BaSb2Po5 (P4/mmm, #123) / r2SCAN meta-GGA / minimum principal-axis plasma energy ħω_p,min 7.48 eV / solar absorptivity of a planar surface 8 % / Q_LSP (−ε′/ε″) at 633 nm 6.80 / reflectance R at λ = 633 nm 94 % / T_vis (daylight, 10 nm thick film) 51 % / reflectance difference between polarizations at 633 nm 3 points
CaGa7 (Fm-3m), wavelength: 633, thickness: 10 / DFT (PBEsol) / minimum principal-axis plasma energy ħω_p,min 8.09 eV / reflectance R at λ = 633 nm 88 % / Q_LSP (−ε′/ε″) at 633 nm 1.93 / L* colour parameter 95 / redness (a*) 0.00 / b* 1